We ran r2SCAN+rVV10 on a surface N atom (bonded to 5 Ti, and to Si of the adsorbate; 0.3 Å above the adsorbate-free surface's top heavy atom) beside the adsorbed product of the step SiMe3(NMe2) → SiMe3* + NMe2* on bare (100) face of TiN (coverage 0.86 per nm²) (remark: the product may have lower forms) and found that its shortest N–Ti bond length is 2.23 Å, its max. N-Ti bond distance is 2.43 Å and its r(N_surf–Si_ads) is 1.75 Å.